{"compound": "NbIrZn(311)", "space_group": "F-43m", "method": "r2SCAN meta-GGA", "surface energy [J/m²]": 1.4}
{"compound": "HfPtZn(101)", "space_group": "Pnma", "method": "DFT (PBEsol)", "surface energy [J/m²]": 1.6}
{"compound": "Zr8O2N3(01-15)", "space_group": "R-3m", "method": "r2SCAN meta-GGA", "surface energy [J/m²]": 1.9}
{"compound": "Ag8CuHg4Ge3O16(001)", "space_group": "P1", "method": "r2SCAN meta-GGA", "remark": "perhaps lowered by a distortion", "surface energy [J/m²]": 0.4}
{"compound": "Ag3CuS2", "space_group": "I41/a", "system": "(110) surface", "method": "r2SCAN meta-GGA", "remark": "perhaps lowered by a distortion", "surface energy [J/m²]": 0.3}
{"compound": "WNi6Zn(111)", "space_group": "P4/mmm", "system": "spin polarisation off", "method": "r2SCAN meta-GGA", "surface energy [J/m²]": 2.6}
{"compound": "ScRh2Si(131)", "space_group": "Cmcm", "method": "r2SCAN meta-GGA", "surface energy [J/m²]": 1.9}
{"compound": "Zn7FeTa16N32(001)", "space_group": "P1", "method": "r2SCAN meta-GGA", "surface energy [J/m²]": 1.4}
{"compound": "ZrTaN(001)", "space_group": "P4/nmm", "method": "r²SCAN+rVV10", "surface energy [J/m²]": 2.0}
{"compound": "Ag2HgGeTe2S2(111)", "space_group": "Fmm2", "method": "r²SCAN+rVV10", "remark": "perhaps lowered by a distortion", "surface energy [J/m²]": 0.4}
{"compound": "Ti6IrZn(100)", "space_group": "Pm-3", "method": "r2SCAN meta-GGA", "surface energy [J/m²]": 2.1}
{"compound": "TbPt2Cu3(21-31)", "space_group": "P6/mmm", "method": "r2SCAN meta-GGA", "surface energy [J/m²]": 1.7}